DFT results

Within HSE12s, PdAu₃Cu₂Sn₈ (space group Pm) (remark: doubtful: it includes the strain energy of another functional's geometry) is found to have a ΔE_mix vs. R-3m Pd₂CuSn₄ and R-3m Au₂CuSn₄ of -2.480 meV per atom.